Simulation summary

Si<sub>30</sub>C<sub>28</sub>N<sub>42</sub> glass (at.%, 3.227 g/cm3) by r2SCAN+rVV10 (remark: a learned potential made the glass) -> Young's modulus E 301 GPa, mean coordination 3.42, average bond length 1.662 Å, formation energy -0.415 eV atom⁻¹, P 10 GPa
amorphous H45C28Si17O10 at 2.309 g/cm³ by r2SCAN+rVV10 (remark: a learned potential made the glass) -> Young's modulus E 131 GPa, average bond length 1.748 Å, formation energy -0.418 eV atom⁻¹, P 11 GPa
C<sub>58</sub>H<sub>42</sub> glass (at.%, 1.526 g/cm3) by r2SCAN+rVV10 (remark: a learned potential made the glass) -> Young's modulus E 61.7 GPa, mean coordination 3.23, average bond length 1.428 Å, formation energy 0.0761 eV atom⁻¹, P 1.6 GPa
amorphous C40B30N30 at 3.336 g/cm³ by r2SCAN+rVV10 (remark: a learned potential made the glass) -> Young's modulus E 684 GPa, mean coordination 3.81, average bond length 1.530 Å, formation energy -0.0397 eV atom⁻¹, P 26 GPa